compound	space group	method	remark	result
Ga2HfBr4Cl2	#12	HSE	-	calculated smallest direct gap 3.73 eV; calculated band gap with SOC 3.51 eV; calculated min. direct gap (incl. SOC) 3.70 eV
Fr2SnO3	#63	HSE	-	calculated smallest direct gap 3.71 eV; calculated band gap with SOC 3.66 eV; calculated min. direct gap (incl. SOC) 3.66 eV
Ba2Ca2BiAsO	#107	GW (G0W0 from r2SCAN)	-	calculated smallest direct gap 1.28 eV; quasiparticle renormalization factor Z at the VBM 0.76; QP weight at the CBM 0.77; calculated band gap with SOC 0.84 eV; calculated min. direct gap (incl. SOC) 0.84 eV
vanadium(III) oxyfluoride (VOF)	#4	r2SCAN+U	-	calculated smallest direct gap 0.81 eV
Rb2ReF6	#164	HSE	-	calculated smallest direct gap 4.18 eV
LiSrNb2O6F	#119	r²SCAN	-	calculated smallest direct gap 3.16 eV
Tl3Bi3PaS8	#166	HSE	-	calculated smallest direct gap 0.93 eV
Na4PaF10	#83	HSE	-	calculated smallest direct gap 3.90 eV; calculated band gap with SOC 3.89 eV
WMo2Br12	#162	HSE	-	calculated smallest direct gap 1.29 eV
C12H9ClN2O4	P-1	HSE	-	calculated smallest direct gap 2.11 eV; calculated band gap with SOC 2.05 eV
KLi2SiF8	#2	r²SCAN	-	calculated smallest direct gap 2.48 eV
C12H16Br4CuN2	#2	HSE	-	calculated smallest direct gap 2.28 eV
titanium oxide sulfate (TiO(SO4))	#62	GW (G0W0 from r2SCAN)	-	calculated smallest direct gap 4.40 eV; quasiparticle renormalization factor Z at the VBM 0.73; QP weight at the CBM 0.73
C2H9N5O7	#2	HSE	-	calculated smallest direct gap 3.02 eV; calculated band gap with SOC 2.95 eV
ordered AgAlSe0.5S1.5	#5	HSE	-	calculated smallest direct gap 2.92 eV; calculated band gap with SOC 2.89 eV
SmSBr	#59	r2SCAN+rVV10	4f levels left out	calculated smallest direct gap 3.09 eV
In2WO6	#13	HSE	-	calculated smallest direct gap 4.09 eV; calculated band gap with SOC 3.87 eV; calculated min. direct gap (incl. SOC) 4.07 eV
LiEr2(SO4)2F3	#60	HSE	4f levels left out	calculated smallest direct gap 8.22 eV
Sr5Bi2Sb2	#64	HSE	-	calculated smallest direct gap 0.76 eV; calculated band gap with SOC 0.15 eV; calculated min. direct gap (incl. SOC) 0.43 eV
AuGaSe2	#121	r2SCAN+rVV10	-	calculated smallest direct gap 1.66 eV; calculated band gap with SOC 1.51 eV
AcSnRuO6	#163	r²SCAN	-	calculated smallest direct gap 1.52 eV; calculated band gap with SOC 1.36 eV
CsNaWS4	#11	HSE	-	calculated smallest direct gap 2.82 eV; calculated band gap with SOC 2.65 eV; calculated min. direct gap (incl. SOC) 2.82 eV
Ag3IrCl2F6	#12	HSE	-	calculated smallest direct gap 0.54 eV
Sr2Cu2SeSF2	#99	HSE	-	calculated smallest direct gap 2.66 eV; calculated band gap with SOC 2.64 eV